* the reaction 82/3 CuAl2(s) + [Cu(iPr-amd)]2(g) → 16/3 Al4C3(s) + 88/3 CuAl(s) + 4 AlN(s) + 17 H2(g), iPr-amd: N,N'-diisopropylacetamidinate: RPBE//rev-vdW-DF2 (remark: this method missed its lab check, putting depositions too far uphill) electronic reaction energy -6.79 eV, reaction free energy with each gas at 1 bar (200 °C) -17.88 eV, reaction free energy with each gas at 1 bar (300 °C) -19.35 eV, reaction free energy with each gas at 1 bar (400 °C) -20.84 eV
* amorphous In-Ga-Zn oxide (In:Ga:Zn = 2:1:1), O atom (neighbours In at 2.08 Å (which has 5 O), In at 2.13 Å (6 O), In at 2.16 Å (5 O); 2.86 Å from the defect) at an O vacancy (charge 0; the missing O was bonded to 2 In and 2 Zn; nearest metals Zn at 1.6 Å, Zn at 1.9 Å, In at 2.1 Å, In at 2.5 Å and Ga at 3.4 Å): r2SCAN (remark: not checked against measurements; a learned potential made the glass; with the core hole its sign may differ) initial-state O 1s binding-energy shift (relative to its element's mean in the defect-free film) 0.12 eV, initial-state O 1s binding-energy shift (relative to the same atom without the defect) 0.29 eV
* amorphous oxide with a metal composition of In:Ga:Zn = 1:1:4, Zn atom (bonded to 5 O at 1.96 to 2.22 Å), quenched sample no. 3, free of defects: r2SCAN (remark: such values missed their lab check; a learned potential made the glass) quadrupole coupling C_Q of ⁶⁷Zn 16.6 MHz, field-gradient asymmetry η 0.89
* a Ge dangling bond (backed by three Ge) near the interface of GeO2 on Ge(001), 1.4 Å into the Ge from interface 2, Fermi level at the VBM of Ge, against H2 molecules: HSE06 (remark: one site in one model; not checked against measurements) formation energy from the H-passivated site (charge +1) 0.85 eV, formation energy from the H-passivated site (charge 0) 0.55 eV, formation energy from the H-passivated site (charge -1) 0.67 eV
* amorphous In-Ga-Zn oxide (In:Ga:Zn = 4:1:1), In atom (neighbours O at 2.05, 2.09, 2.19, 2.19, 2.20 and 2.26 Å; nearest metal Zn at 3.03 Å), defect-free, quenched sample 3: HSE06 ΔSCF on r²SCAN geometries (remark: not checked against measurements; a learned potential made the glass) core-level In 3d binding-energy shift (relative to its element's mean in the defect-free film) -0.50 eV
* gas-phase reaction WCl(OiPr)5 → WCl(OiPr)4 + OiPr: PBE0-D3(BJ) W-O distance to the leaving ligand in the reactant 1.890 Å, total Wiberg-Mayer bond order to the leaving ligand 0.89, relaxed force constant of the bond that breaks 328 N/m, Bader charge on the leaving ligand in the reactant -0.52 e, electronic dissociation energy to unrelaxed fragments 430 kJ/mol
* gas-phase ion-pair formation e⁻ + Se(OH)(OiPr) → Se(OH)⁻ + OiPr⁺ (rearranged) + e⁻: ωB97M-V//ωB97X-D3(BJ) (remark: not checked against measurements) thermochemical threshold energy at 0 K 6.31 eV
* amorphous indium-zinc oxide (1:3 In:Zn), Zn atom (bonded to 4 O; 2.46 Å from the defect) at an O vacancy (charge 0; the missing O was bonded to 1 In and 3 Zn; nearest metals Zn at 1.4 Å, Zn at 1.8 Å, In at 2.0 Å, Zn at 2.5 Å and Zn at 3.1 Å): LAK on r²SCAN geometries (remark: such values missed their lab check; a learned potential made the glass; the structure isn't a minimum in HSE06; the sign means little, as η is near 1) quadrupole coupling C_Q of ⁶⁷Zn 15.4 MHz
* Ga-As bond breaking by acid hydrolysis (H3O⁺, aqueous) in the Ga(OH)2(H2O)-AsH2 cluster model of GaAs, 4 more waters included explicitly, 1 mol dm⁻³ etchant, proceeds by hydrolysis: ωB97M-V/SMD//B3LYP-D4 (remark: this method missed its lab check; includes the metal's uptake of water; the metal may hold too few waters) electronic energy of the reactant complex relative to the separated reactants -95.9 kJ/mol, electronic energy of the first transition state relative to the separated reactants (3 H transfers) -7.9 kJ/mol, electronic energy of the intermediate relative to the separated reactants (with the bond whole and no new group other than water on the metal) -67.8 kJ/mol, electronic energy of the product complex relative to the separated reactants -67.3 kJ/mol
* an O vacancy with added F near the interface of amorphous Al2O3 on amorphous In3GaZn2O8, 0.4 Å into the amorphous Al2O3 from interface 1: HISS (remark: one site in one model; shallow levels aren't counted) stable charge across the gap of amorphous In3GaZn2O8 1 e
* Si(100)-(2×1), with one OH and one H on each dimer, and every OH on the same side of the row versus amorphous HfO2 with 6.7 OH per nm², initial uptake of MoO2Cl2 after the inhibitor (dimethylamino)trimethylsilane (100 Pa; a full layer wherever it stays), precursor at 10 Pa: transition-state theory on r²SCAN+rVV10 (no better than guessing on published processes) (remark: this method missed its lab check on sticking probabilities; first steps on ideal surfaces, not a film's selectivity; one patch of a glass that a learned potential made; this approach missed its lab check on selectivity; uptake on hydroxylated Si may be too low) log10 of the uptake rate on hydroxylated Si over that on HfO2 (250 °C) -22.6
* amorphous oxide with a metal composition of In:Ga:Zn = 2:3:1, Ga atom (with a share of the trapped electrons; neighbours O at 1.86, 1.90 and 1.96 Å; nearest metal In at 2.72 Å; 3.88 Å from the defect) at interstitial H (charge -1; as a hydroxyl; nearest metals Zn at 2.4 Å, In at 2.5 Å, In at 2.5 Å, In at 2.6 Å and In at 2.9 Å): r2SCAN (remark: a learned potential made the glass; metals trap two of the electrons, and in HSE06 such forms are almost never as stable as charge +1; includes a lasting rearrangement of the glass) gain of s electrons in the atom's sphere (relative to the same atom without the defect) 0.10
* wurtzite beryllia, Cr_{Be}, charge state -1, 5 unpaired electrons: HSE06 distance from Cr to O (the nearest O) 1.95 Å, stretching force constant between Cr and O (the nearest O) 11.9 eV/Å², distance from Cr to O (the 2nd to 4th nearest O) 1.99 Å, stretching force constant between Cr and O (the 2nd to 4th nearest O) 10.8 eV/Å²
* the gas-phase ion-pair formation e⁻ + MoCl3(NCMe)2 → MoCl2(NCMe)2⁺ + Cl⁻ + e⁻, NCMe: acetonitrile: PBE0-D3(BJ)//ωB97X-D3(BJ) (remark: not checked against measurements) thermochemical threshold energy at 0 K 6.02 eV
* reaction CO(OH)2⁺(g) → C(OH)2⁺(g) + O(g), parent molecule: carbonic acid: ωB97M-V//ωB97X-D3(BJ) (remark: not checked against measurements) dissociation energy at 0 K 4.65 eV
* glassy TiO2, reaction Ti-O + H2O → Ti-OH + H-O of one molecule with one Ti-O bond, initial state with the molecule next to one representative site: d(Ti–O) = 1.77 Å, ∠Ti–O–Ti = 155°, attacked Ti neighbors 6 O, leaving O neighbors 2 Ti: r²SCAN+rVV10 (remark: a learned potential made the glass; other bonds change too) Bader charge of the attacked Ti 2.28 e, Bader charge of the leaving O -1.17 e, Bader charge of the molecule's O -1.27 e, Bader charge of the transferred H 0.64 e
* clean GaN(10-10) slab, Cl atom (in C2H6ClSi; bonded to Si, and to Ga of the surface) of reacted SiMe3Cl (split into C2H6ClSi (on Ga and N) and CH3 (on Ga)), 1.01 nm⁻² coverage: HSE06 ΔSCF on r²SCAN+rVV10 geometries (remark: not checked against measurements; other products may be lower) core-level Cl 2p3/2 binding-energy shift (relative to Cl bonded to Si in gaseous SiMe3Cl) -0.08 eV
* the gas-phase reaction TiCl4(NH3) → TiCl4 + NH3: CCSD(T)//PBE0-D3(BJ) (remark: not checked against measurements) bond dissociation enthalpy at 298 K 65.6 kJ/mol
* gaseous Mg(NMe2), name: (dimethylamido)magnesium: ωB97M-V//ωB97X-D3(BJ) Mg 3s share of the extra electron's orbital in the relaxed anion 77 %, N 2p share of the extra electron's orbital in the relaxed anion 5 %, N 2s share of the extra electron's orbital in the relaxed anion 4 %, share of the extra electron's orbital in the relaxed anion that lies outside the free atoms' occupied shells 13 %, root-mean-square radius of the extra electron's orbital in the relaxed anion 2.4 Å
* formation of HfCl3 and CH3Cl from HfCl4 and CH3 via gas-phase abstraction: ωB97M-V//ωB97X-D3(BJ) (remark: this method missed its lab check on activation energies; the saddle lies below the separated products; strong spin-orbit coupling is left out) activation enthalpy at 298 K (from separated reactants, doublet path) 121.5 kJ/mol
* monoclinic P21/c phase of ZrO2 with 12.5% of its cations replaced by cerium atoms grouped on neighbouring sites, no external stress, supercell composition Zr28Ce4O64: r2SCAN (remark: not checked against measurements) mean optical permittivity 5.06
* N2(ads) on Rh(111): optB88-vdW//rev-vdW-DF2 (remark: the same calculation in rev-vdW-DF2 missed its lab check on binding energies) harmonic free energy of adsorption at 10 Pa (200 °C) 0.47 eV, harmonic free energy of adsorption at 10 Pa (300 °C) 0.69 eV, harmonic free energy of adsorption at 10 Pa (400 °C) 0.90 eV
* gaseous CHF=CF⁺, singlet, cation of: 1,2-difluorovinyl radical: PBE0-D3(BJ)//ωB97X-D3(BJ) (remark: a ground state's spin is unsure) electronic energy of the triplet relative to the singlet 0.11 eV
* SiClI3 adsorbed on Si-terminated CoSi2(111): detailed balance with unit sticking on rev-vdW-DF2 (remark: this method missed its lab check on binding energies) log10 of the desorption rate constant in s⁻¹ (200 °C) 10.7, log10 of the desorption rate constant in s⁻¹ (300 °C) 11.8, log10 of the desorption rate constant in s⁻¹ (400 °C) 12.5